Simulation summary

Within r²SCAN+rVV10, Rh on Ge's site in Ge4Se3S in P-1 (an ordered alloy, on the 2i site with 1 S + 2 Se neighbours at a mean 2.53 Å) (remark: this charge state isn't settled) is found to have a r_min(Rh–Ge), charge state q = -1 of 2.46 Å and a Rh off-site displacement, q = -1 of 0.93 Å. Substitutional Mg on the Pb site (Mg_{Pb}) in rock salt PbS was studied in DD-RSH-CAM (remark: this method missed its lab check), where its sole stable charge state equals 0.00 e.